Computed values

formula	theory	remark	result
GaSb–GaAs alloy (20% GaAs) doped with Zn to 10^19.2 cm⁻³ and grown at 680 °C at anion share 0.42	our DFT code (r²SCAN)	-	log10 of the holes per cm³ 19.20; acceptor level 0.0130 eV; supersaturation -0.721 eV
crystal of WS2 with tantalum doping of 10^20.4 per cm³, thermally annealed at 425 °C following 900 °C growth at anion share 0.3 under hydrogen at 10^−3.5 bar	our DFT code (r²SCAN)	hydrogen from H2 or its compound with the anion, whichever gives it the lower chemical potential	log10 of the holes per cm³ 20.40; acceptor level 0.110 eV; log10 of the solubility per cm³ 20.69; supersaturation -0.185 eV
GeSi alloy (Si fraction: 50%, dopant: Ga, doping level: 10^20.22/cm³, growth temperature: 600 °C)	our DFT code (r²SCAN)	-	log10 of the holes per cm³ 20.22; acceptor level 0.0241 eV; supersaturation -0.0607 eV
10^18.78 cm⁻³ Be-doped BAs from growth at 900 °C and anion share 0.4	our DFT code (r²SCAN)	-	log10 of the holes per cm³ 18.78; supersaturation -0.345 eV
10^17.4 cm⁻³ Be-doped GaAs from growth at 600 °C and anion share 0.5	HSE (33% exact exchange) defect energies with PBEsol corrections in mass action	-	log10 of the holes per cm³ 17.36
GaAs, doped with 10^18.2 cm⁻³ Zn, grown at 640 °C with anion share 0.4 and 10^−1 bar of hydrogen, annealed at 475 °C	VASP (PBEsol with hybrid band edges)	-	log10 of the holes per cm³ 18.16; log10 of the compensating charge per cm³ 12.82; supersaturation -0.437 eV
crystal of WSe2 with niobium doping of 10^18.5 per cm³, thermally annealed at 675 °C following 800 °C growth at anion share 0.6 under hydrogen at 10^−4 bar	VASP (PBEsol with hybrid band edges)	-	log10 of the holes per cm³ 17.77; acceptor level 0.139 eV; log10 of the solubility per cm³ 20.59; supersaturation -0.943 eV
10^17.9 cm⁻³ As-doped ZnTe from growth at 1000 °C and anion share 0.28	VASP (PBEsol)	-	log10 of the holes per cm³ 18.60; log10 of the compensating charge per cm³ 14.24; log10 of the solubility per cm³ 20.44; supersaturation -1.11 eV